{"compound": "orthorhombic PtCo4Fe3", "space_group": "Cmmm, No. 65", "method": "r2SCAN", "net spin moment [Bohr magnetons per atom]": 2.0}
{"compound": "monoclinic Hf4SSe6Te", "space_group": "Pm, No. 6", "method": "PBE+D3(BJ)", "enthalpy of formation [eV atom⁻¹]": -1.3}